DFT results

We ran RPBE//r²SCAN+rVV10 on the ligand transfer O* + SO2Cl2 → O-SO2Cl* + Cl*, which hands Cl to a top Y atom (originally bonded to 5 O) on bare bixbyite Y₂O₃(111) surface (1.94 nm² surface cell) (remark: not checked against measurements; the ligand ends on another atom) and found that its reaction energy from the separated reactants to the product, at the best site found is -3.11 eV. When the band of the Mo-O stretch of O bonded to Ir and Mo (one mode per cell) at the reacting site after the step MoO2Cl2 → MoOCl2* + O* on pristine Ir(111) slab (cell area 1.0 nm²) is calculated with r²SCAN+rVV10 (remark: such values missed their lab check in r2SCAN+rVV10; the product may have lower forms), the harmonic vibrational frequency is 834 cm-1.